Simulation summary

Q: What does B2GP-PLYP-D3(BJ)//ωB97X-D3(BJ) give for the gas-phase ion-pair formation e⁻ + Sn(SiH3)2 → Sn(SiH3)⁺ + SiH3⁻ + e⁻ (remark: not checked against measurements)?
A: The minimum energy thermochemically required for the reaction at 0 K is 8.08 eV.

Task: estimate the LAK on r2SCAN geometries result for an O atom (bonded to 1 Ga and 3 Zn; 2.77 Å from the defect) at an O vacancy (charge 0; the missing O was bonded to 1 Ga and 3 Zn; nearest metals Ga at 1.6 Å, Zn at 1.8 Å, Zn at 2.5 Å, Zn at 2.7 Å and Ga at 3.6 Å) in amorphous Ga-Zn oxide (Ga:Zn = 1:1) (remark: such values missed their lab check; a learned potential made the glass).
Answer: C_Q (e²qQ/h) of ¹⁷O 1.87 MHz

Q: What does rev-vdW-DF2//r2SCAN+rVV10 give for RuO4 adsorbed on a full inhibitor layer of butylamine (bound by BuNH2 → C4H10N* + ½ H2; 5.6 per nm²) on bare TiN(100) slab (1.78 nm² surface unit cell) (remark: not checked against measurements; its electronic state is in doubt)?
A: The molecular E_ads, negative for exothermic adsorption is -1.86 eV.

Q: What does ωB97M-V//ωB97X-D3(BJ) give for the vapor-phase conversion of Ni(PF₃)₃ into NiH(SiHCl₂)(PF₃)₃ via SiH₂Cl₂ oxidative addition (remark: this method missed its lab check on transition metals' reaction enthalpies; the bond is only partly broken in the product)?
A: The enthalpy change from reactants to products at 298 K is -65.2 kJ mol⁻¹, the molar Gibbs energy change on reaction at 100 °C and a pressure of 1 bar is 1.3 kJ mol⁻¹, the molar Gibbs energy change on reaction at 200 °C and a pressure of 1 bar is 20.1 kJ mol⁻¹, the molar Gibbs energy change on reaction at 300 °C and a pressure of 1 bar is 39.0 kJ mol⁻¹ and the molar Gibbs energy change on reaction at 400 °C and a pressure of 1 bar is 57.8 kJ mol⁻¹.

Task: estimate the DFT-r2SCAN result for V on Si's site at the C core of the basal 30° Shockley partial in hexagonal SiC (carborundum) in P6₃mc (4H polytype, Burgers vector 1/3⟨1-100⟩, line along ⟨11-20⟩, glide plane (0001), core structure: glide set, with its core atoms paired along the line, one defect per 12.3 Å of line).
Answer: shortest interatomic distance to V at the core in charge state 0 2 Å, net atomic charge of V at the dislocation core from Löwdin population analysis, charge state 0 1.14 e, local magnetic moment of V at the dislocation core, charge state 0 (Hirshfeld partitioning) 0.92 μB, lowest-energy site to core center distance (q = 0) 1.5 Å and Voronoi excess volume, before segregation, of its most favourable core site at charge 0 11.6 %

Q: What does r2SCAN+rVV10 give for Ta4 on S-deficient monolayer MoS₂ (freestanding, one S vacancy per 16 top S sites) (most stable structure located, not reacted with the substrate) (remark: this method missed its lab check; rests on an intact structure that is metastable against reacting with the surface; the flat form isn't level)?
A: The energy per atom relative to the bulk metal is 2.33 eV and the cluster binding energy per atom with respect to atoms in vacuum (> 0 if bound) is 5.98 eV.

Q: What does HSE06 on r2SCAN geometries give for a Ga atom (neighbours O at 1.85, 1.86 and 1.90 Å; nearest metal In at 3.03 Å; 1.81 Å from the defect) with the most spin in its sphere at an O vacancy (charge +1; the missing O was bonded to 2 In, 1 Ga and 1 Zn; nearest metals Ga at 1.8 Å, In at 2.2 Å, In at 2.6 Å, Zn at 2.7 Å and Ga at 3.7 Å) in amorphous phase of In-Ga-Zn-O with 3:1:2 cation stoichiometry (remark: not checked against measurements; a learned potential made the glass; it may ionize in a larger cell; this method's Ga and In couplings were 30 to 70% too small in two measured radicals; the isotropic part lacks core polarization; this form is never the stable one in HSE06)?
A: The a_iso for ⁶⁹Ga is 2676 MHz, the smallest-magnitude principal value of the ⁶⁹Ga hyperfine tensor is 2603 MHz, the intermediate-magnitude ⁶⁹Ga A-tensor principal component is 2605 MHz and the ⁶⁹Ga HFC tensor principal value of greatest magnitude is 2821 MHz.

Q: What does PBEsol ΔSCF on HSE06 geometries give for an O atom (bonded to 2 Hf at 2.06 to 2.11 Å and 1 Zr at 2.14 Å; 2.7 Å from the defect's centre; 5.7 Å into the orthorhombic Hf0.5Zr0.5O2 from the interface) at an O vacancy (charge +1; spin moment 1 μB; 3.0 Å into the orthorhombic Hf0.5Zr0.5O2 from the interface) in a stack of o-Hf₀.₅Zr₀.₅O₂(100) on a-SiO₂ (remark: atoms' shifts narrowly missed their lab check; one small model of the interface; the alloy is an ordered stand-in)?
A: The O 1s ΔBE, initial-state part (with defect minus without, same atom) is 0.29 eV and the final-state component of the O 1s CLS vs. the same atom in the defect-free cell is -0.12 eV.

Q: What does PBEsol + transition-state theory with r2SCAN vibrations give for the Al adatom on Al-terminated Cmmm Al2Ti(001) (unreconstructed, most stable termination, a < b) (remark: the same calculation in r2SCAN missed its lab check on pure metals' adatoms; this ideal face wouldn't be stable in equilibrium)?
A: The lg D_defect (D in cm²/s, 300 °C, ⊥ [100]) is -9.5.

Task: estimate the DFT-r2SCAN result for interstitial O in a stack of orthorhombic Hf0.5Zr0.5O2 between W(001) electrodes (6.6 Å from the electrode's outer plane at interface 1, in the orthorhombic Hf0.5Zr0.5O2, 7.5×10¹³ per cm²) (remark: one site in one model; the defect moves or rebonds away from this site; the charge is unsure).
Answer: charge state at the electrode Fermi level -2 e

Q: What does transition-state theory with Eckart tunneling on PW6B95-D3(BJ)//ωB97X-D3(BJ) give for the gas-phase conversion of SiCl₄ to SiCl₃OOH via protonolysis by H₂O₂ with release of HCl (remark: the same calculation in ωB97M-V missed its lab check on rates)?
A: The log₁₀ of the rate coefficient in cm³ molecule⁻¹ s⁻¹ at 100 °C in the high-pressure limit is -28.1, the log₁₀ of the rate coefficient in cm³ molecule⁻¹ s⁻¹ at 200 °C in the high-pressure limit is -25.0, the log₁₀ of the rate coefficient in cm³ molecule⁻¹ s⁻¹ at 300 °C in the high-pressure limit is -23.0 and the log₁₀ of the rate coefficient in cm³ molecule⁻¹ s⁻¹ at 400 °C in the high-pressure limit is -21.6.

Task: estimate the DFT-PBEsol result for Nd-doped polar orthorhombic HfO₂ (Pca2₁) with Nd on 6.25% of cation sites and charge-compensating vacancies on 1.56% of O sites ((001) film, -2% biaxial strain, Hf₃₀Nd₂O₆₃ SQS cell, single domain, axis 1 = long axis, axis 3 ∥ P (fluorite reference)) (remark: not checked against measurements).
Answer: elastic stiffness C44 88 GPa, elastic stiffness C55 89 GPa and elastic stiffness C66 130 GPa

Q: What does scalar-relativistic ωB97M-V give for an isolated pair of neutral Xe and Ta atoms (lowest electronic state found, classical scattering by the repulsive part of the potential, by centre-of-mass energy) (remark: not checked against measurements)?
A: The transport cross section at 100 eV is 6.04 Å², the transport cross section at 300 eV is 3.80 Å², the transport cross section at 1000 eV is 2.14 Å² and the transport cross section at 3000 eV is 1.20 Å².

Task: estimate the rev-vdW-DF2 result for the surface reaction CH₃OH* → CH₂OH* + H* on the Si-terminated PtSi(011) surface (axes b < a < c) (remark: not checked against measurements).
Answer: ΔEr (each adsorbed species calculated separately) -0.48 eV

Q: What does DFT-r2SCAN give for an In atom (bonded to 6 O at 2.07 to 2.27 Å) in amorphous ternary oxide containing indium and gallium in a mole ratio of 3 to 1 (no defects, quench #4) (remark: such values missed their lab check, which had only other elements; a learned potential made the glass)?
A: The C_Q(¹¹⁵In) is -215 MHz and the EFG tensor asymmetry is 0.81.

Q: What does HSE06 on r2SCAN geometries give for an O atom (bonded to 1 In and 2 Ga at 1.83 to 2.14 Å) in a-InGaZnO₄ (low density, 4.75 g/cc) (no defects, quench #4) (remark: such values missed their lab check; a learned potential made the glass)?
A: The C_Q (e²qQ/h) of ¹⁷O is 5.02 MHz.

Task: estimate the DFT-r2SCAN result for Ag (fcc) sigma-9 (221)[1-10] symmetric tilt boundary containing Ni (solute coverage of one atom per 0.76 nm²) (remark: not checked against measurements).
Answer: surface segregation energy from a substitutional site in bulk Ag, solute at its most stable site on either fracture surface (negative if bound) 0.01 eV

Q: What does ωB97M-V/SMD//B3LYP-D4 give for the aqueous oxidation of the Si-Si bond of SiH(OSiH3)(SiH3)-SiH3 (a cluster model of silicon's native oxide) by H2O2 (3 further explicit waters, etchant at 1 mol/L, multistep oxidation) (remark: this method missed its lab check)?
A: The reactant complex (RC) electronic energy relative to infinitely separated reactants is -26.5 kJ mol⁻¹, the ΔEel(separated reactants → TS1, Si–O formation + 2 H transfers) is 21.0 kJ mol⁻¹, the ΔEel(separated reactants → intermediate adduct) is 19.0 kJ mol⁻¹, the electronic energy of the second transition state relative to the separated reactants (Si-O forms, Si-Si breaks, O-O breaks and 2 H transfers) is 38.1 kJ/mol and the electronic energy of the product complex relative to the isolated reactants is -559.5 kJ mol⁻¹.

Q: What does r2SCAN+rVV10 give for the (100) surface of cubic (fluorite, Fm-3m) CeO2 (with water at a chemical potential of -1.0 eV from a free molecule's energy at 0 K, lowest termination found) (remark: this method missed its lab check)?
A: The surface energy is 1.09 J/m².

Q: What does DFT-r2SCAN give for an In atom (bonded to 5 O; 3.25 Å from the defect) at an O vacancy holding one H (charge +1; as H on metal; the missing O was bonded to 1 In, 2 Ga and 1 Zn; nearest metals Ga at 1.8 Å, Zn at 2.0 Å, Ga at 2.3 Å, In at 2.6 Å and In at 3.3 Å) in amorphous phase of In-Ga-Zn-O with 2:1:3 cation stoichiometry (remark: such values missed their lab check, which had only other elements; a learned potential made the glass)?
A: The C_Q(¹¹⁵In) is -195 MHz and the EFG tensor asymmetry is 0.59.

Q: What does DFT-HSE06 give for Mn on Hf's site in monoclinic HfO2 in P21/c (charge -1, spin 2, about C1 symmetry, nucleus: O with 2 Hf at 1.99 to 2.06 Å and 1 Mn at 2.15 Å, 2.15 Å from the atom with the most spin)?
A: The Fermi contact hyperfine coupling a_iso of ¹⁷O is -13.5 MHz, the anisotropic ¹⁷O hyperfine coupling constant b (A∥ = a + 2b) is -1.98 MHz, the ¹⁷O CQ is -1.09 MHz, the asymmetry parameter of the electric-field-gradient (EFG) tensor is 0.65, the integrated spin magnetization in the atom's Voronoi volume is 0.063 electrons and the site-projected net spin of s character (PAW sphere) is 0.006 electrons.

Q: What does PBEsol ΔSCF on r2SCAN+rVV10 geometries give for an O atom (bonded to C, and to Si of the surface) of intact adsorbed hexafluoroacetylacetone (enol) on bare Si₀.₅Ge₀.₅(100) slab with surface dimers buckled in a p(2 × 2) pattern (areal coverage of 0.82 per square nanometer) (remark: not checked against measurements; one random arrangement of the alloy)?
A: The core-level O 1s binding-energy shift (relative to O bonded to C in gaseous Hhfac) is -1.62 eV.

Q: What does DFT-r2SCAN give for Ca-Hf co-doped wurtzite AlN with 16.7% Ca and 16.7% Hf on the cation sites ((0001) film, εxx = εyy = +2%, single SQS cell (Al₃₂Ca₈Hf₈N₄₈), single ferroelectric domain) (remark: not checked against measurements)?
A: The elastic stiffness C11 is 254 GPa, the elastic stiffness C12 is 115 GPa, the elastic stiffness C13 is 107 GPa, the elastic stiffness C33 is 190 GPa and the elastic stiffness C44 is 94 GPa.

Task: estimate the r2SCAN ΔSCF on r2SCAN+rVV10 geometries result for a surface Si atom (bonded to 4 O, and to N of the adsorbate; 1.5 Å below the adsorbate-free surface's top heavy atom) beside intact adsorbed HNMe2 on dried amorphous SiO₂ substrate with exposed, strained silicon sites and 1.4 × 10¹⁴ free OH groups per cm² (areal coverage of 0.69 per square nanometer) (remark: its lab check passed, but had no case like this; one small patch, and a learned potential made the glass; the surface is metastable, as it has a lower form).
Answer: Si 2p3/2 core ionization energy (relative to the vacuum level of the surface with no adsorbate, calibrated using one experimental peak) 109.16 eV, Si 2p3/2 binding energy shift relative to the substrate peak 0.35 eV, Si 2p3/2 CLS in the initial-state approximation, relative to the substrate peak 0.63 eV and Si 2p3/2 core-level shift from the substrate line (final-state part only) -0.28 eV